Simulation summary

a-InGaZnO4 at a low density of 5.24 g/cm³, O atom (bonded to 1 In, 2 Ga and 1 Zn; to 2 Ga and 1 Zn without the defect; 3.90 Å from the defect) at interstitial H (charge -1; as a hydroxyl; nearest metals In at 2.6 Å, Zn at 2.6 Å, Ga at 3.0 Å, Ga at 3.0 Å and Ga at 3.1 Å) | LAK on r2SCAN geometries (remark: such values missed their lab check; a learned potential made the glass; metals trap two of the electrons, and in HSE06 such forms are almost never as stable as charge +1) | quadrupole coupling C_Q of ¹⁷O: 3.64 MHz